{"formula": "Si: the Si(001) surface with 1 As, 2 B and 1 H added, structure bf86a5", "xc": "PBEsol", "energy difference ΔE with respect to the starting configuration [eV]": -3.77}